DFT results

Formula & Space group & Method & DOS at EF [per eV per atom] \\
\hline
MgRuB & Fddd & r2SCAN & 0.22 \\
Ba2PdIr3O12 & R-3m & r2SCAN & 0.29 \\
Au3Sn2Sb2 & C2/m & r2SCAN+rVV10 & 0.38 \\
Nb2FeCo3 & P63/mmc & r2SCAN & 1.11 \\
Ti2Pd9Te & P4/mmm & r2SCAN & 0.50 \\
SrYSe2 & R-3m & r2SCAN+rVV10 & 0.38 \\
As2Te5 & C2/m & r2SCAN+rVV10 & 0.041 \\
ZrV2B6 & P6/mmm & r2SCAN & 0.40 \\
LaYbOs2Si2 & P4mm & r2SCAN & 0.74 \\
CrReO4 & C2/m & r2SCAN+U & 0.081 \\
Ca3PtZn3 & C2/m & r2SCAN & 0.54 \\
Cr2IrN & R3m & r2SCAN & 0.45 \\
Ni2PdPt & Pmmm & r2SCAN & 1.20 \\
Sr3NiAu & C2/m & r2SCAN & 0.78 \\
BaAu4Sn & C2/m & r2SCAN & 0.39 \\
Sc5SnSe4 & I4/m & r2SCAN & 0.48 \\
LuCo3P2 & Pmmn & r2SCAN & 0.44 \\
MoPd12In3 & P4/mmm & r2SCAN & 0.45 \\
Fe5As & C2/m & r2SCAN & 0.57 \\
BaCa2Ag & Cmcm & r2SCAN & 0.90 \\
Y2PtAs2 & P63mc & r2SCAN & 0.14 \\
Sn2TaSe6 & C2/m & r2SCAN+rVV10 & 0.19 \\
K7N12Cl & R-3 & r2SCAN & 0.40 \\
Ti2IrPdCu2In2 & P-4m2 & r2SCAN & 0.57 \\
BaIrAuSb2 & P4/nmm & r2SCAN+rVV10 & 0.37 \\
Y4GeCSb & Cmcm & r2SCAN & 0.54 \\
NaCeIrH6 & F-43m & r2SCAN & 0.37 \\
PrFeSi & P4/nmm & r2SCAN & 0.68 \\
BaSn5 & Immm & r2SCAN & 0.41 \\
Rh4Sb3Te5 & R3 & r2SCAN & 0.38 \\
BaFeSi3 & I4mm & r2SCAN & 0.53 \\
ordered Zr0.5Ti0.5Ni & Amm2 & r2SCAN & 0.55 \\